Simulation summary

| formula | method | remark | adsorption energy referenced to the isolated gas-phase atom (negative if bound) [eV] |
|---|---|---|---|
| hafnium adatom on silver (100) | r²SCAN+rVV10 | this method missed its lab check on metal adatoms | -3.534 |